Computed values

r²SCAN run on amorphous phase of InGaZnO4 (270 K/ps quench), H atom (neighbours Zn at 1.66 Å (which has 4 O), In at 1.93 Å (5 O); nearest O at 2.39 and 2.48 Å) at an O vacancy holding one H (charge -1; as H on metal; the missing O was bonded to 1 In, 1 Ga and 1 Zn; nearest metals Zn at 1.6 Å, In at 2.0 Å, Ga at 2.5 Å, Zn at 3.1 Å and Zn at 3.5 Å) (remark: such values missed their lab check, which had only other elements; a learned potential made the glass; it may ionize in a larger cell; metals trap two of the electrons, and in HSE06 such forms are almost never as stable as charge +1; includes a lasting rearrangement of the glass) finished: ²H C_Q = -0.039 MHz, electric field gradient asymmetry parameter = 0.59